DFT results

1. BaPbHf2S6 (barium lead hafnium sulfide) [P4/mmm, #123]: DFT (PBE) (remark: doubtful: it includes the strain energy of another functional's geometry) formation energy -1.40 eV per atom
2. PtZrP2Cl2 [Pm, #6]: SevenNet-l3i5+D3(BJ) (machine-learned potential) (remark: doubtful: it relaxed to a cell whose proportions differ from the given one's by over 8%) formation energy -0.93 eV per atom
3. HfSnS4 (hafnium tin sulfide) [C2/m, #12]: DFT (r2SCAN) (remark: doubtful: it includes the strain energy of another functional's geometry) formation energy -1.11 eV per atom
4. HfSnSi2O8 [Pm, #6]: DFT (PBEsol) formation energy -2.62 eV per atom
5. Ag-Cu-In compound AgCuIn2 [P4mm, #99]: DFT (r2SCAN) (remark: doubtful: it includes the strain energy of another functional's geometry) formation energy 0.09 eV per atom
6. RbGaF4 (rubidium gallium fluoride) [I-4m2, #119]: DFT (LDA) formation energy -2.82 eV per atom
7. ZrTaTi2Si4 (zirconium tantalum titanium silicide) [Pmm2, #25]: DFT (PBE) (remark: doubtful: it includes the strain energy of another functional's geometry) formation energy -0.43 eV per atom
8. YNbSi2 (yttrium niobium silicide) [Pmc2_1, #26]: DFT (PBE) formation energy -0.62 eV per atom
9. WSnS4 (tungsten tin sulfide) [Cmmm, #65]: MACE-MPA-0 (machine-learned potential) (remark: doubtful: it relaxed to a cell whose proportions differ from the given one's by over 8%) formation energy -0.23 eV per atom
10. ordered Hf0.5Ti0.5S2 [P-4m2, #115]: rSCAN (remark: doubtful: it includes the strain energy of another functional's geometry) formation energy -1.33 eV per atom
11. ordered In0.5Ga0.5Se0.25Te0.75 [Fmm2, #42]: rev-vdW-DF2 (remark: doubtful: it includes the strain energy of another functional's geometry) formation energy -0.33 eV per atom
12. ordered PbSe0.25Te0.75 [P4/mmm, #123]: DFT (r2SCAN) formation energy -0.53 eV per atom
13. tetragonal spinel Mn2ZnO4: DFT (PBE) formation energy -1.71 eV per atom; vs measured: formation enthalpy = -1337 kJ/mol (hetaerolite, 298.15 K)
14. Ge2BiSbTe5 [R3m, #160]: DFT (r2SCAN) (remark: doubtful: it includes the strain energy of another functional's geometry) formation energy -0.10 eV per atom
15. ordered Ba0.5Sr0.5NbO3 [P4/mmm, #123]: SCAN (remark: doubtful: it includes the strain energy of another functional's geometry) formation energy -3.04 eV per atom
16. LaSrCuTeO6 [F-43m, #216]: SevenNet-0 (machine-learned potential) formation energy -1.94 eV per atom
17. ordered MoSe0.25Te1.75 [P3m1, #156]: rVV10 (remark: doubtful: it includes the strain energy of another functional's geometry) formation energy -0.17 eV per atom
18. ordered CdS0.25Se0.75 [P4/mmm, #123]: SevenNet-l3i5 (machine-learned potential) formation energy -0.48 eV per atom
19. Ti2CN [R-3m, #166]: MACE-MPA-0 (machine-learned potential) formation energy -1.35 eV per atom
20. Ga2NP [P-6m2, #187]: rVV10 formation energy 0.38 eV per atom
21. SrCaZr2O6 [P4/mmm]: DFT (LDA) formation energy -3.55 eV per atom
22. HfWNb2O8 [Pmmm]: DFT (PBE) formation energy -2.48 eV per atom
23. Rb2CuBiF6 (rubidium copper bismuth fluoride) [P4/mmm, #123]: PET-MAD-S 1.6 (machine-learned potential) formation energy -2.41 eV per atom
24. Ge2Sb2O5 [P-3m1, #164]: rVV10 formation energy -0.93 eV per atom